Simulation summary

At the transition-state theory on rev-vdW-DF2//r²SCAN+rVV10 level, Si2Cl6 adsorbed on amorphous SiO₂ surface with an OH density of 4.1 nm⁻² (1.45 nm² of surface per supercell) (remark: not checked against measurements; one patch of a glass that a learned potential made; the slab has a lower form) shows a Arrhenius activation energy of molecular desorption (250 °C) of 0.58 eV, a log10 of the rate constant of molecular desorption in s⁻¹ (150 °C) of 10.0, a log10 of the rate constant of molecular desorption in s⁻¹ (250 °C) of 11.4, a log10 of the rate constant of molecular desorption in s⁻¹ (350 °C) of 12.3 and a log10 of the rate constant of molecular desorption in s⁻¹ (450 °C) of 12.9.

According to transition-state theory on optB88-vdW//r²SCAN+rVV10, methoxo(methyl)bis(methylcyclopentadienyl)hafnium adsorbed on a full inhibitor layer of acetylacetone (enol) (bound by Hacac → C5H7O2* + ½ H2; 2.7 per nm²), less one molecule per cell, on bare tungsten(110) (1.48 nm² of surface per supercell) (remark: not checked against measurements; with estimated vibrations) has a Arrhenius activation energy of molecular desorption (250 °C) of 1.46 eV, a log10 of the rate constant of molecular desorption in s⁻¹ (150 °C) of 3.6, a log10 of the rate constant of molecular desorption in s⁻¹ (250 °C) of 7.0 and a log10 of the rate constant of molecular desorption in s⁻¹ (350 °C) of 9.2.

According to transition-state theory on optB88-vdW//r²SCAN+rVV10, tetrakis(dimethylamido)hafnium adsorbed on a full inhibitor layer of trichloro(propyl)silane (bound by Si(nPr)Cl3 → SiC3H7Cl* + 2 Cl*; 1.3 per nm²), less one molecule per cell, on bare ruthenium(0001) (1.57 nm² of surface per supercell) (remark: not checked against measurements; the inhibitors move aside, over an unknown barrier; with estimated vibrations) has a Arrhenius activation energy of molecular desorption (250 °C) of 3.36 eV, a log10 of the rate constant of molecular desorption in s⁻¹ (150 °C) of -16.5, a log10 of the rate constant of molecular desorption in s⁻¹ (250 °C) of -8.8 and a log10 of the rate constant of molecular desorption in s⁻¹ (350 °C) of -3.6.

At the transition-state theory on ωB97M-V//r²SCAN+rVV10 level, tricarbonyl(trimethylenemethane)ruthenium adsorbed on a full inhibitor layer of hexafluoroacetylacetone (enol) (bound by Hhfac + NH2* → C5HO2F6* + NH3; 1.7 per nm²), less one molecule per cell, on amorphous Si3N4 with 4.3 NH2 and 4.3 NH per nm² (1.16 nm² cell) (remark: not checked against measurements; one patch of a glass that a learned potential made; the slab has a lower form; with estimated vibrations) shows a Arrhenius activation energy of molecular desorption (250 °C) of 0.72 eV, a log10 of the rate constant of molecular desorption in s⁻¹ (150 °C) of 9.0, a log10 of the rate constant of molecular desorption in s⁻¹ (250 °C) of 10.6 and a log10 of the rate constant of molecular desorption in s⁻¹ (350 °C) of 11.7.